Simulation summary

r2SCAN+rVV10 on rev-vdW-DF2 geometries predicts that an ordered monolayer of the carboxylic acid C13H26O2 (R-COOH → RCOO* + H*, R = dodecyl, H* on a surface anion) on (-111) face of bare monoclinic HfO2 (remark: not checked against measurements; a small difference, which magnifies errors) has a reaction energy per added molecule (on going from 2.29 to 4.58 per nm², negative if favourable) of -2.7 eV. rev-vdW-DF2 predicts that an ordered monolayer of the phosphonic acid C6H7O3P (R-PO(OH)2 → RPO3H* + H*, R = phenyl, H* on a surface anion) on adsorbate-free α-Al2O3(0001) (remark: not checked against measurements; a small difference, which magnifies errors; at one density or more, protons moved, so the layer isn't quite the equation's product; at one density or more, includes a rearrangement of the surface) has a reaction energy per added molecule (on going from 2.56 to 3.41 per nm², negative if favourable) of -1.9 eV and a reaction energy per added molecule (on going from 3.41 to 5.11 per nm², negative if favourable) of -3.3 eV. BEEF-vdW on rev-vdW-DF2 geometries predicts that an ordered monolayer of the amine C18H39N (R-NH2 → RNH2*, R = octadecyl) on unmodified copper (100) (remark: not checked against measurements; a small difference, which magnifies errors; at one density or more, not every molecule is bonded to the surface) has a reaction energy per added molecule (on going from 4.51 to 5.26 per nm², negative if favourable) of -1.4 eV. HSE06-D3(BJ)//r2SCAN+rVV10 gives an inhibitor layer of benzoic acid (bound by PhCOOH + OH* → C7H5O2* + H2O) on methylated amorphous SiO2 (a model of SiOCH), with 2.8 Si-CH3 and 1.4 OH per nm² (1.45 nm² cell) (remark: r2SCAN+rVV10 missed its lab check on layers' densities and losses; another form might fill its gaps; one patch of a glass that a learned potential made; the slab may have a lower form; this layer may not form) a reaction energy per added molecule (from 0 to 0.7 per nm²) of -0.14 eV and a reaction energy per added molecule (from 0.7 to 1.4 per nm²) of 0.91 eV. r2SCAN+rVV10 gives an inhibitor layer of butyl(dimethylamino)dimethylsilane (bound by SiMe2(nBu)(NMe2) → SiC8H20N* + ½ H2) on bare Mo(110) slab (lateral cell area: 1.54 nm²) (remark: this method missed its lab check on layers' densities and losses; its electronic state is in doubt) a reaction energy per added molecule (from 2 to 2.6 per nm²) of -0.55 eV.